DFT results

* VMoCo3Ni in C2: WC (remark: doubtful: it includes the strain energy of another functional's geometry) energy of mixing from VMoNi4 and VMoCo4 in the C2/m structure 7.683 meV/atom